Within PET-MAD-S 1.6 (machine-learned potential), orthorhombic Mg3PAs (No. 67) is found to have a bulk modulus of 57 GPa.
tetragonal zinc indium selenide (No. 82) was studied in PET-OMAD-S (machine-learned potential), where its bulk modulus equals 33 GPa.
monoclinic LiPSe2 (No. 12) was studied in DFT (PBE), where its bulk modulus equals 18 GPa.
orthorhombic RuMoGe2Si2 (No. 38) was studied in MACE-MPA-0 (machine-learned potential), where its bulk modulus equals 158 GPa.